We ran rev-vdW-DF2 on an atomically thin sheet of rhombohedral CrFeBr6 in R3 (2-layer slab) (remark: not the ground state) and found that its mean NN distance is 2.507 Å, its vertical distance between the top and bottom atoms is 9.018 Å and its average layer-to-layer distance is 6.108 Å. We ran DFT (PBE) on the (001) facet of tetragonal ZrTi4N5 in I4/m (6.5 Å thick film) and found that its mean NN distance is 2.068 Å, its film thickness (nucleus to nucleus) is 4.548 Å and its separation of the closest pair of atoms is 2.008 Å. We ran DFT (PBEsol) on the (001) facet of monoclinic RhNi2Al3 in C2/m (18.7 Å thick film) and found that its mean NN distance is 2.470 Å, its film thickness (nucleus to nucleus) is 16.72 Å and its separation of the closest pair of atoms is 2.386 Å. When the (100) facet of tetragonal InGaAl2N4 in I-4 (6.9 Å thick film) is calculated with DFT (PBE), the mean NN distance is 1.875 Å, the film thickness (nucleus to nucleus) is 6.064 Å and the separation of the closest pair of atoms is 1.494 Å. When the (110) facet of orthorhombic IrNi2Au in Pmmm (8.7 Å thick film) is calculated with DFT (PBE), the mean NN distance is 2.558 Å, the film thickness (nucleus to nucleus) is 6.839 Å and the separation of the closest pair of atoms is 2.461 Å. When the (010) surface of TaW in Cmmm (11.6 Å film) is calculated with DFT (PBE), the mean NN distance is 2.758 Å, the film thickness (nucleus to nucleus) is 9.284 Å and the separation of the closest pair of atoms is 2.709 Å. We ran DFT (PBE) on the (010) surface of W2MoGe2Si4 in Imm2 (19.6 Å film) and found that its mean NN distance is 2.603 Å, its film thickness (nucleus to nucleus) is 18.21 Å and its separation of the closest pair of atoms is 2.526 Å. We ran DFT (PBE) on the (10-10) surface of Li5Bi in R32 (6.1 Å film) and found that its mean NN distance is 2.831 Å, its film thickness (nucleus to nucleus) is 5.965 Å and its separation of the closest pair of atoms is 2.623 Å. When the (010) facet of orthorhombic Ti3WCN in Imm2 (8.6 Å thick film) is calculated with DFT (PBE), the mean NN distance is 2.055 Å, the film thickness (nucleus to nucleus) is 6.688 Å and the separation of the closest pair of atoms is 2.005 Å. We ran DFT (PBEsol) on the (010) facet of orthorhombic Ta4WC5 in Immm (8.8 Å thick film) and found that its mean NN distance is 2.115 Å, its film thickness (nucleus to nucleus) is 6.768 Å and its separation of the closest pair of atoms is 1.977 Å. When the (10-10) facet of trigonal Pd3CuSn4 in P-3m1 (10.7 Å thick film) is calculated with DFT (PBE), the mean NN distance is 2.707 Å, the film thickness (nucleus to nucleus) is 9.241 Å and the separation of the closest pair of atoms is 2.644 Å. When the (100) surface of orthorhombic Cu2GeSe3 in Imm2 (4.0 Å film) is calculated with DFT (PBE), the mean NN distance is 2.346 Å, the film thickness (nucleus to nucleus) is 2.547 Å and the separation of the closest pair of atoms is 2.332 Å. We ran DFT (PBEsol) on the (100) surface of PtNiGe in Pmmn (5.6 Å film) and found that its mean NN distance is 2.346 Å, its film thickness (nucleus to nucleus) is 4.382 Å and its separation of the closest pair of atoms is 2.267 Å. When the (11-20) facet of hexagonal TiTaSi2 in P-6m2 (8.7 Å thick film) is calculated with DFT (PBEsol), the mean NN distance is 2.561 Å, the film thickness (nucleus to nucleus) is 7.140 Å and the separation of the closest pair of atoms is 2.524 Å. We ran DFT (PBEsol) on the (100) facet of orthorhombic In3PAs2 in Imm2 (8.5 Å thick film) and found that its mean NN distance is 2.557 Å, its film thickness (nucleus to nucleus) is 7.011 Å and its separation of the closest pair of atoms is 2.517 Å. When the (001) facet of cubic Cr in Im-3m (4.2 Å thick film) is calculated with DFT (PBEsol) (remark: doubtful), the mean NN distance is 2.398 Å, the film thickness (nucleus to nucleus) is 2.681 Å and the separation of the closest pair of atoms is 2.398 Å. We ran DFT (PBEsol) on the (11-20) surface of BaAu2 in P6/mmm (4.8 Å film) and found that its mean NN distance is 2.957 Å, its film thickness (nucleus to nucleus) is 2.602 Å and its separation of the closest pair of atoms is 2.806 Å. When an atomically thin sheet of trigonal WSeTe in P-3m1 (2-layer slab) is calculated with PBE+D3(BJ), the mean NN distance is 2.603 Å, the vertical distance between the top and bottom atoms is 10.03 Å and the average layer-to-layer distance is 6.441 Å. We ran r2SCAN meta-GGA on the (110) facet of cubic Ra in Im-3m (7.2 Å thick film) and found that its mean NN distance is 4.444 Å, its film thickness (nucleus to nucleus) is 3.581 Å and its separation of the closest pair of atoms is 4.444 Å. When the (110) surface of CrB4 in Immm (7.3 Å film) is calculated with DFT (PBEsol) (remark: doubtful), the mean NN distance is 1.769 Å, the film thickness (nucleus to nucleus) is 5.554 Å and the separation of the closest pair of atoms is 1.641 Å. When the (110) surface of ScAlN2 in P4/mmm (8.7 Å film) is calculated with DFT (PBE), the mean NN distance is 2.081 Å, the film thickness (nucleus to nucleus) is 6.593 Å and the separation of the closest pair of atoms is 1.985 Å. When the (010) surface of VW2Si6 in Immm (7.8 Å film) is calculated with DFT (PBEsol), the mean NN distance is 2.516 Å, the film thickness (nucleus to nucleus) is 6.404 Å and the separation of the closest pair of atoms is 2.471 Å. We ran r2SCAN meta-GGA on the (110) surface of TiTaSi4 in F222 (6.2 Å film) and found that its mean NN distance is 2.437 Å, its film thickness (nucleus to nucleus) is 5.637 Å and its separation of the closest pair of atoms is 2.367 Å. When the (100) facet of tetragonal Zr3Si2 in P4/mbm (3.6 Å thick film) is calculated with DFT (PBE), the mean NN distance is 2.654 Å, the film thickness (nucleus to nucleus) is 2.080 Å and the separation of the closest pair of atoms is 2.449 Å. When the (100) facet of orthorhombic GaAl4Sb5 in Imm2 (6.5 Å thick film) is calculated with DFT (PBEsol), the mean NN distance is 2.662 Å, the film thickness (nucleus to nucleus) is 4.883 Å and the separation of the closest pair of atoms is 2.639 Å. When the (110) facet of cubic Na2S in Fm-3m (11.3 Å thick film) is calculated with DFT-LDA, the mean NN distance is 2.719 Å, the film thickness (nucleus to nucleus) is 8.925 Å and the separation of the closest pair of atoms is 2.692 Å. When the (110) surface of CsSc3Au2Te6 in C2/m (4.0 Å film) is calculated with DFT-LDA, the mean NN distance is 2.783 Å, the film thickness (nucleus to nucleus) is 3.732 Å and the separation of the closest pair of atoms is 2.614 Å. When a (010)-oriented slab of ScInN2 (~9 Å thick, outermost Sc replaced by Y) is calculated with DFT (PBEsol), the mean NN distance is 2.255 Å, the vertical distance between the top and bottom atoms is 7.055 Å and the distance from a substituent to the closest unsubstituted atom of the slab is 2.283 Å. When the (11-20) facet of trigonal YAlN2 in P3m1 (6.9 Å thick film) is calculated with DFT (PBEsol), the mean NN distance is 1.930 Å, the film thickness (nucleus to nucleus) is 5.620 Å and the separation of the closest pair of atoms is 1.817 Å. When the (001) facet of MoPt2-type VNi2 (11.1 Å thick film) is calculated with DFT-LDA, the mean NN distance is 2.446 Å, the film thickness (nucleus to nucleus) is 9.784 Å and the separation of the closest pair of atoms is 2.440 Å. We ran DFT (PBE) on the (110) facet of HP3-SiS2 (9.5 Å thick film) and found that its mean NN distance is 2.099 Å, its film thickness (nucleus to nucleus) is 9.866 Å and its separation of the closest pair of atoms is 1.955 Å. We ran DFT (PBEsol) on the (001) facet of monoclinic SnGeO4 in P21/c (7.4 Å thick film) and found that its mean NN distance is 1.884 Å, its film thickness (nucleus to nucleus) is 6.786 Å and its separation of the closest pair of atoms is 1.796 Å.